Simulation summary

* ruthenium deposition on the (0001) face of Ru by thermal ALD cycles of Ru(acac)2(CO)2/CH3CH2I/H2, doses: 10 Pa for 2 s then 100 Pa for 10 s then 100 Pa for 10 s, with 5 s purges, acac: acetylacetonate: a mean-field microkinetic model on RPBE//rev-vdW-DF2 (worse than guessing on published processes) (remark: this model missed its lab check; the model has no sink for the precursor's carbon, so any that stays limits growth; no growth of Ru, with solid C favoured; that may be false, as this functional puts deposition too far uphill) net Ru growth per cycle (100 °C) 0.00 atoms/nm², net Ru growth per cycle (200 °C) 0.00 atoms/nm², net Ru growth per cycle (300 °C) 0.00 atoms/nm², net Ru growth per cycle (400 °C) 0.00 atoms/nm²